Simulation summary

With WC, we obtain for CoWP (Pnma) (-1.5% biaxial strain parallel to (001)) a mean atomic volume of 11.8 Å³/atom.
Calculations on Pr3Co9Pb3Si2 (P-62m) with PBE yield a mean atomic volume of 16.6 Å³/atom.